[DD-r2SCAN] 4H-SiC (P63mc), Rh on Si's site, in its lowest form at each charge (remark: not checked against measurements): lowest principal value of the defect elastic dipole, q = -1, Fermi energy at the valence-band maximum (expansion positive) = 3.1 eV, middle eigenvalue of the elastic dipole tensor, charge state -1, E_F at the valence band maximum (positive for lattice expansion) = 10.3 eV, maximum eigenvalue of the elastic dipole tensor P_ij for q = -1 and E_F = E_VBM (positive = expansive) = 15.0 eV